Computed values

r2SCAN with spin-orbit coupling gives Ga2SrTe4 [Cccm, #66] an Eg (r2SCAN+SOC) of 0.52 eV.
r2SCAN with spin-orbit coupling gives Sc2CO [R-3m, #166] an Eg (r2SCAN+SOC) of 0.00 eV.
r2SCAN with spin-orbit coupling predicts that In4HfC4 [P-3m1, #164] has an Eg (r2SCAN+SOC) of 0.00 eV.
r2SCAN with spin-orbit coupling predicts that La2Hg3Sn3 [Pmmm] has an Eg (r2SCAN+SOC) of 0.00 eV.
r2SCAN with spin-orbit coupling predicts that PtAs [P63/mmc, #194] has an Eg (r2SCAN+SOC) of 0.00 eV.